Computed values

Crystal & Space group & Theory & Remark & Result \\
\hline
Hf3Zn5 & Cmcm & DFT-r2SCAN & - & mean atomic volume 16.8 Å³ per atom \\
KYb2F7 & Cmmm & DFT-r2SCAN & One compound that might be among its lowest competing phases, KYbF4 (space group P3_2, with 108 atoms in its primitive cell), went uncalculated, so the energy above the hull may be too low & ΔE_hull 41 meV/atom \\
Y5Sb4Te & Immm & r2SCAN+rVV10 & - & shortest Y–Sb bond length 3.03 angstrom; shortest Y–Te bond length 3.09 angstrom \\
Zr3Rh2Ir & Cmmm & DFT-r2SCAN & - & elastic constant C44 47.1 GPa; elastic constant C55 47.8 GPa; elastic constant C66 0.8 GPa \\
CsTmS2 & R-3m & DFT-HSE06 & 4f levels left out & calculated minimum direct energy gap 3.72 eV \\
NaMnCm3Ti3O12 & P1 & r2SCAN+U & - & mean atomic volume 11.9 Å³ per atom \\
Tl3PrNd2Se6 & C2/m & r2SCAN+rVV10 & 4f levels left out & calculated minimum direct energy gap 2.10 eV; calculated fundamental gap including spin–orbit effects 1.30 eV; calculated lowest direct energy gap with spin–orbit effects 1.93 eV \\
Sr2LaPaP4 & P2/m & DFT-HSE06 & - & calculated band gap 0.72 eV \\
C11H14BrKN4O2Pt & C2/m & r2SCAN+rVV10 & - & 2p-projected electron count per O site in the occupied bands 4.8; O 2p-band center vs. VBM (occupied states) -3.09 eV; 2p-projected electron count per N site in the occupied bands 3.0; N 2p-band center vs. VBM (occupied states) -6.53 eV; 1s-projected electron count per H site in the occupied bands 0.7; H 1s-band center vs. VBM (occupied states) -6.54 eV \\
ScNbMo4 & F-43m & DFT-r2SCAN & - & calculated band gap 0.00 eV \\
Sr2AgAu3In4 & P-4m2 & DFT-r2SCAN & - & ρλ product along the least favorable axis 33.4 ×10⁻¹⁶ Ω m² \\
BaPdO2 & P4/mmm & DFT-r2SCAN & - & Re(ε) at 633 nm 3.2; ε2 at 633 nm 1.4 \\